| Compound | Case | Functional | Remark | Result |
|---|---|---|---|---|
| Ge(100) slab with N surface coverage of 1.6 atoms per square nanometre, built from the bare p(2×2) surface with buckled dimers | periodic surface cell, 1.28 nm² in area | r2SCAN+rVV10 | a rebuilt layer, which a real surface needn't reach; from a provisional projection | avg. ICOHP (Ge–Ge back bonds, intact), before modification, surface Ge binding 1 added N -4.67 eV; mean ICOHP of remaining germanium–germanium back bonds after the modification at surface Ge attached to 1 added N -4.87 eV |
| Si0.5Ge0.5(100)-(2×1), with one Cl on each dimer atom, after adsorbing 13.1 O per nm² | 1.23 nm² cell | r2SCAN+rVV10 | a rebuilt layer, which a real surface needn't reach; from a provisional projection; one random arrangement of the alloy | initial mean ICOHP of intact Si–Ge backbonds, surface Si later bonded to 3 added O -5.29 eV; post-modification mean ICOHP of surviving back bonds to Ge at surface Si bonded to 3 added O -5.94 eV |